Calculated properties

DFT (r2SCAN) gives Ra2MgB6O12 (space group R-3) an electron band mass of 0.47 mₑ.